trigonal SiO2 (silica) [P3_121], low-quartz structure, compression ∥ [10-10], zero lateral and shear stresses by DFT (r2SCAN) -> change in volume when compressed to 23% strain -14.6 %, change in volume when compressed to 24% strain -14.2 %
AlN (aluminum nitride) [P6_3mc], ordered alloy formed by replacing 1 out of every 8 Al atoms with Mn, wurtzite, charge-neutral Al7MnN8 supercell, space group P3m1, uniaxial tension along [0001], other stress components relaxed by DFT (r2SCAN) -> relative change in volume ΔV/V0 under 15% tensile strain 10.3 %, relative change in volume ΔV/V0 under 16.2% tensile strain 11.5 %, relative change in volume ΔV/V0 under 16.7% tensile strain 12.0 %, relative change in volume ΔV/V0 under 17.5% tensile strain 12.9 %
cubic MgO (magnesium oxide) [Fm-3m], under (111)[11-2] shear, all other stress components relaxed by DFT (r2SCAN) (remark: past the first instability in r2SCAN) -> relative volume change at 42% shear strain 20.5 %, relative volume change at 45.5% shear strain 23.7 %, relative volume change at 49% shear strain 27.1 %
Si3N4 [P63/m], β-Si3N4-type structure, in uniaxial strain normal to (11-20), lateral lattice held by DFT (r2SCAN) -> relative change in volume ΔV/V0 under 1.2% tensile strain 1.2 %, relative change in volume ΔV/V0 under 3% tensile strain 3.0 %, relative change in volume ΔV/V0 under 6% tensile strain 6.0 %, relative change in volume ΔV/V0 under 9% tensile strain 9.0 %, relative change in volume ΔV/V0 under 12% tensile strain 12.0 %, relative change in volume ΔV/V0 under 15% tensile strain 15.0 %
cubic InP (indium phosphide) [F-43m], (111)[11-2] shear at a constant hydrostatic pressure of 8 GPa, other stress components relaxed, stress and strain relative to the hydrostatic state by DFT (r2SCAN) -> relative volume change at 21% shear strain -1.6 %, relative volume change at 24.5% shear strain -2.2 %, relative volume change at 28% shear strain -2.9 %, relative volume change at 31.5% shear strain -3.6 %, relative volume change at 35% shear strain -4.5 %
hexagonal TaN (tantalum nitride) [P-6m2], WC-type, equibiaxial tensile strain in the (0001) plane, relaxed along the plane normal by DFT (r2SCAN) -> volume strain εV at 0.8% in-plane biaxial strain 1.3 %, volume strain εV at 2% in-plane biaxial strain 3.3 %, volume strain εV at 4% in-plane biaxial strain 6.8 %, volume strain εV at 6% in-plane biaxial strain 10.4 %, volume strain εV at 8% in-plane biaxial strain 14.1 %, volume strain εV at 10% in-plane biaxial strain 17.9 %
monoclinic HfO2 (hafnia) [P2_1/c], baddeleyite phase, a < b < c, β = 100°, uniaxial compression along [100], all other stress components relaxed by DFT (r2SCAN) -> change in volume when compressed to 0.8% strain -0.4 %, change in volume when compressed to 2% strain -1.1 %, change in volume when compressed to 4% strain -2.2 %, change in volume when compressed to 6% strain -3.4 %, change in volume when compressed to 8% strain -4.5 %, change in volume when compressed to 10% strain -5.5 %
cubic C (carbon) [Fd-3m], stretched along [100] with all other stress components relaxed to a constant 8 GPa hydrostatic pressure, stress and strain in excess of their hydrostatic values by DFT (r2SCAN) -> relative change in volume ΔV/V0 under 45% tensile strain 54.1 %
GaAs (gallium arsenide) [F-43m], ordered alloy formed by replacing 1 out of every 8 Ga atoms with Zn, F-43m Ga7ZnAs8 cell, zero net charge, [111] tensile loading, transverse and shear stresses relaxed by DFT (r2SCAN) -> relative change in volume ΔV/V0 under 1% tensile strain 0.5 %, relative change in volume ΔV/V0 under 2.5% tensile strain 1.4 %, relative change in volume ΔV/V0 under 5% tensile strain 2.8 %, relative change in volume ΔV/V0 under 7.5% tensile strain 4.4 %, relative change in volume ΔV/V0 under 10% tensile strain 6.3 %, relative change in volume ΔV/V0 under 12.5% tensile strain 8.3 %
tetragonal WSi2 (tungsten disilicide) [I4/mmm], C11b-type, [100] tensile loading, transverse and shear stresses relaxed by DFT (r2SCAN) (remark: past the first instability in r2SCAN) -> relative change in volume ΔV/V0 under 15% tensile strain 9.2 %, relative change in volume ΔV/V0 under 15.7% tensile strain 9.5 %, relative change in volume ΔV/V0 under 16.2% tensile strain 9.6 %, relative change in volume ΔV/V0 under 16.9% tensile strain 9.7 %, relative change in volume ΔV/V0 under 17.5% tensile strain 9.5 %
SiC [P63mc], 4H polytype, in compression along [0001], other stresses relaxed by DFT (r2SCAN) -> change in volume when compressed to 0.8% strain -0.7 %, change in volume when compressed to 2% strain -1.7 %, change in volume when compressed to 4% strain -3.3 %, change in volume when compressed to 6% strain -4.8 %, change in volume when compressed to 8% strain -6.3 %, change in volume when compressed to 10% strain -7.7 %
cubic Pt (platinum) [Fm-3m], under (001)[100] shear, all other stress components relaxed by DFT (r2SCAN) (remark: a lower, probably false magnetic state was set aside) -> relative volume change at 1.4% shear strain 0.0 %, relative volume change at 2.4% shear strain 0.0 %, relative volume change at 3% shear strain 0.1 %, relative volume change at 3.5% shear strain 0.1 %, relative volume change at 4.4% shear strain 0.1 %, relative volume change at 4.7% shear strain 0.2 %
tetragonal MoSi2 (molybdenum disilicide) [I4/mmm], C11b structure, (010)[100] shear, all other stress components relaxed by DFT (r2SCAN) -> relative volume change at 1.4% shear strain 0.0 %, relative volume change at 3.5% shear strain 0.1 %, relative volume change at 7% shear strain 0.5 %, relative volume change at 10.5% shear strain 1.2 %, relative volume change at 14% shear strain 2.1 %
cubic Ta (tantalum) [Im-3m], [211] tensile deformation with full transverse and shear relaxation by DFT (r2SCAN) -> relative change in volume ΔV/V0 under 12.5% tensile strain 3.4 %, relative change in volume ΔV/V0 under 15% tensile strain 4.1 %, relative change in volume ΔV/V0 under 16.2% tensile strain 4.3 %
cubic Mo (molybdenum) [Im-3m], (112)[-1-11] shear at a constant hydrostatic pressure of 8 GPa, other stress components relaxed, stress and strain relative to the hydrostatic state by DFT (r2SCAN) -> relative volume change at 1.4% shear strain 0.0 %, relative volume change at 3.5% shear strain 0.1 %, relative volume change at 7% shear strain 0.2 %, relative volume change at 10.5% shear strain 0.4 %, relative volume change at 14% shear strain 0.7 %, relative volume change at 17.5% shear strain 1.0 %
Si [Fd-3m], in compression along [100], other stresses relaxed by DFT (r2SCAN) -> change in volume when compressed to 24% strain -9.4 %, change in volume when compressed to 26% strain -10.3 %
GaN (gallium nitride) [P6_3mc], ordered alloy formed by replacing 1 out of every 8 Ga atoms with Fe, wurtzite, charge-neutral Ga7FeN8 supercell, space group P3m1, uniaxial tension along [0001], other stress components relaxed by DFT (r2SCAN) -> relative change in volume ΔV/V0 under 1% tensile strain 0.6 %, relative change in volume ΔV/V0 under 2.5% tensile strain 1.5 %, relative change in volume ΔV/V0 under 5% tensile strain 3.1 %, relative change in volume ΔV/V0 under 7.5% tensile strain 4.9 %, relative change in volume ΔV/V0 under 10% tensile strain 6.8 %, relative change in volume ΔV/V0 under 12.5% tensile strain 8.9 %
cubic W (tungsten) [Im-3m], [221] tensile deformation with full transverse and shear relaxation by DFT (r2SCAN) -> relative change in volume ΔV/V0 under 15% tensile strain 6.5 %, relative change in volume ΔV/V0 under 17.5% tensile strain 7.7 %, relative change in volume ΔV/V0 under 20% tensile strain 8.9 %, relative change in volume ΔV/V0 under 22.5% tensile strain 10.1 %, relative change in volume ΔV/V0 under 25% tensile strain 11.3 %, relative change in volume ΔV/V0 under 27.5% tensile strain 12.2 %
rhombohedral LiTaO3 (lithium tantalate) [R3c], LiNbO3 structure, under uniaxial compressive stress along [10-10] by DFT (r2SCAN) (remark: past the first instability in r2SCAN) -> change in volume when compressed to 18% strain -10.9 %, change in volume when compressed to 20% strain -12.2 %, change in volume when compressed to 21% strain -12.8 %, change in volume when compressed to 21.5% strain -13.2 %
cubic RuAl (ruthenium aluminide) [Pm-3m], compression ∥ [100], all other σij = 0 by DFT (r2SCAN) (remark: the structure may change to another form before the highest stress; past the first instability in r2SCAN) -> change in volume when compressed to 19.5% strain -4.1 %, change in volume when compressed to 20% strain -3.5 %, change in volume when compressed to 22% strain -2.3 %, change in volume when compressed to 24% strain -1.5 %, change in volume when compressed to 26% strain -1.0 %, change in volume when compressed to 28% strain -1.1 %
Ir [Fm-3m], in tension along [100], other stresses relaxed by DFT (r2SCAN) -> relative change in volume ΔV/V0 under 1% tensile strain 0.4 %, relative change in volume ΔV/V0 under 2.5% tensile strain 1.2 %, relative change in volume ΔV/V0 under 5% tensile strain 2.4 %, relative change in volume ΔV/V0 under 7.5% tensile strain 3.8 %, relative change in volume ΔV/V0 under 10% tensile strain 5.0 %
Ru [P63/mmc], in shear on (0001) along [1-100], other stresses relaxed by DFT (r2SCAN) -> relative volume change at 1.4% shear strain 0.0 %, relative volume change at 3.5% shear strain 0.1 %, relative volume change at 7% shear strain 0.3 %, relative volume change at 10.5% shear strain 0.6 %, relative volume change at 12.2% shear strain 0.8 %, relative volume change at 14% shear strain 1.0 %
cubic Rh (rhodium metal) [Fm-3m], [110] tensile deformation with full transverse and shear relaxation by DFT (r2SCAN) -> relative change in volume ΔV/V0 under 11.2% tensile strain 4.1 %, relative change in volume ΔV/V0 under 12.5% tensile strain 4.2 %
tetragonal ZrO2 (zirconium dioxide) [P4_2/nmc], tetragonal structure, in shear on (010) along [100], other stresses relaxed by DFT (r2SCAN) (remark: past the first instability in r2SCAN) -> relative volume change at 22.8% shear strain 8.3 %, relative volume change at 24.5% shear strain 11.8 %